First-principles data

Ge3Si2C in P3m1, -0.5% biaxial strain in the (10-10) plane by HISS -> V/N 17.7 Å^3/atom